Simulation summary

Task: estimate the PBEsol on HSE06 geometries result for a defect pair of a native oxygen interstitial and a native oxygen interstitial in polar orthorhombic HfO2 (Pca2_1) (charge +1, spin 1/2, about C1 symmetry, nucleus: Hf with 8 O at 1.99 to 2.28 Å, 2.97 Å from the atom with the most spin) (remark: this charge is never the stable one; the electron may be partly the host's own; the isotropic part lacks core polarization).
Answer: isotropic hyperfine coupling constant of ¹⁷⁷Hf 11.3 MHz and axial part (A∥ − A_iso)/2 of the ¹⁷⁷Hf hyperfine tensor 1.78 MHz

Task: estimate the DD-PBE0 on HSE06 geometries result for a defect pair of a substitutional hafnium impurity at the aluminum site and a hydrogen interstitial in corundum (Al2O3) (charge -1, spin 1/2, about C1 symmetry, nucleus: Hf with 1 H at 1.76 Å and 6 O at 2.07 to 2.21 Å, part of the defect and with the most spin) (remark: hardly checked against measurements for such a metal; the orbital term is left out, and may be large; the isotropic part lacks core polarization).
Answer: isotropic hyperfine coupling constant of ¹⁷⁷Hf -101 MHz and axial part (A∥ − A_iso)/2 of the ¹⁷⁷Hf hyperfine tensor 17.4 MHz

Q: What does r²SCAN on HSE06 geometries give for F on O's site next to a vacancy of Hf in HfSiO4 (I41/amd) (charge 0, spin 1/2, about C1 symmetry, nucleus: Hf with 8 O at 2.11 to 2.27 Å, 4.59 Å from the atom with the most spin) (remark: this charge is never the stable one; the isotropic part lacks core polarization)?
A: The isotropic hyperfine coupling constant of ¹⁷⁷Hf is -1.51 MHz and the axial part (A∥ − A_iso)/2 of the ¹⁷⁷Hf hyperfine tensor is -0.06 MHz.

Task: estimate the r²SCAN on HSE06 geometries result for a defect pair of a substitutional nitrogen impurity at the oxygen site and a substitutional strontium impurity at the hafnium site in ordered Hf0.5Zr0.5O2 (Pc) (polar orthorhombic phase, Hf and Zr in alternate (001) planes, charge 0, spin 1/2, on the O site with 2 Hf and 1 Zr at a mean 2.11 Å, about C1 symmetry, nucleus: Hf with 7 O at 2.03 to 2.37 Å, 3.0 Å from the atom with the most spin) (remark: the isotropic part lacks core polarization).
Answer: isotropic hyperfine coupling constant of ¹⁷⁷Hf 10.8 MHz and axial part (A∥ − A_iso)/2 of the ¹⁷⁷Hf hyperfine tensor 1.60 MHz